TaSbO5 in Pmc2_1, No. 26 by GGA-PBEsol => elastic-constant Debye temperature TD 446.7 K
Ga5P2As2Sb in R3m, No. 160 by GFN1-xTB (tight binding) => elastic-constant Debye temperature TD 266.4 K
ScSnSe2I in I-4m2, No. 119 by LDA => elastic-constant Debye temperature TD 173.3 K
Al5InN4As2 in Cm, No. 8 by PET-OMat-S (machine-learned potential) => elastic-constant Debye temperature TD 439.0 K